Formula	System	Theory	Remark	Mean energy of the majority-spin Ge p level in the conduction band (above the valence band edge) [eV]	Bottom of the majority-spin Ge p level in the conduction band (above the valence band edge) [eV]	Top of the majority-spin Ge p level in the conduction band (above the valence band edge) [eV]	Filling of the majority-spin Ge p level in the conduction band [%]	Share on Ge of the majority-spin Ge p level in the conduction band [%]
P63mc AlN containing 1.3×10²¹ cm⁻³ of Ge_Al substitutional defects (2.78% of Al sites)	periodically repeated neutral dopants, lattice constants fixed at the undoped r2SCAN values, no SOC	DFT-r2SCAN	not checked against measurements	5.73	5.48	6.14	0.0	28